DFT results

Within PBE+D3(BJ), a 2D sheet of monoclinic Mo2SeS3 in Cm (1-layer slab) is found to have a cleavage energy of 0.52 J/m².